DFT results

According to HSE06 hybrid DFT, Hf$_{2}$O (#164) has a magnetic moment of 0.0 μB/atom.

At the r2SCAN+U level, MgV3O4 (I4/mmm) shows a magnetic moment of 0.0 μB/atom.

At the GGA-PBE level, FeLi$_{3}$Sb$_{2}$Y$_{3}$ (#189) shows a magnetic moment of 0.0 μB/atom.

According to r2SCAN+U+rVV10, KMnF4 (C2/m) (remark: the magnetic order is undecided) has a magnetic moment of 0.7 μB/atom.

At the r2SCAN meta-GGA level, Cu$_{7}$O$_{8}$Rh$_{2}$ (#12) shows a magnetic moment of 0.0 μB/atom.

At the r2SCAN meta-GGA level, TiVCoB2 (Cmmm) shows a magnetic moment of 0.4 μB/atom.

At the r2SCAN+U level, CoRuBr6 (C2) (remark: the magnetic order is undecided) shows a magnetic moment of 0.1 μB/atom.

At the r2SCAN+rVV10 level, CrO$_{4}$V (#9) shows a magnetic moment of 0.5 μB/atom.

At the r2SCAN meta-GGA level, Al$_{4}$CeSc$_{3}$ (#166) shows a magnetic moment of 0.0 μB/atom.

According to r2SCAN+rVV10, I$_{2}$La$_{2}$Po (#164) has a magnetic moment of 0.0 μB/atom.

According to r2SCAN+U+rVV10, KVWBr6 (P3) has a magnetic moment of 0.0 μB/atom.

According to GGA-PBE, PdPrSn (#62) (remark: 4f moments left out) has a magnetic moment of 0.0 μB/atom.